{"formula": "matlockite-type PmOCl", "xc": "DFT-r2SCAN", "electron mass m* in the basal (ab) plane [m₀]": 0.46, "electron effective mass me* along the c direction [m₀]": 0.70}
{"formula": "Sr2LaGaO5", "sg": "Fmmm", "xc": "DFT-r2SCAN", "conduction-band effective mass along b [m₀]": 1.4, "electron effective mass me* along the c direction [m₀]": 2.0, "electron mass parallel to the a-axis [m₀]": 7.2}
{"formula": "Sr6Cr2RuO12", "sg": "P-1", "xc": "r2SCAN+U", "effective electron mass m*e (∥ [10−1]) [m₀]": 1.4, "me* (25° from [101]) [m₀]": 21}
{"formula": "triclinic C15H11ClN4", "sg": "P-1, #2", "xc": "r2SCAN+rVV10", "electron effective mass at 19° from the normal to the ac plane [m₀]": 3.8, "me* (6° from [111]) [m₀]": 5.9, "mn* at 20° to the bc-plane normal [m₀]": 22}
{"formula": "Li2CuH3", "sg": "C2/c", "xc": "DFT-r2SCAN", "electron effective mass at 21° from the a axis [m₀]": 0.14, "me* (2° from [101]) [m₀]": 0.62, "conduction-band effective mass along b [m₀]": 1.2}
{"formula": "PdH6C4O4", "sg": "P21/m", "xc": "r2SCAN+rVV10", "conduction-band effective mass along b [m₀]": 4.0}
{"formula": "monoclinic K3Yb(PO4)2", "sg": "C2/m, #12", "xc": "DFT-r2SCAN", "conduction-band effective mass along b [m₀]": 27}
{"formula": "monoclinic Rb3ReBr2F6", "sg": "C2/m, #12", "xc": "DFT-r2SCAN", "electron effective mass me* along the c direction [m₀]": 3.7}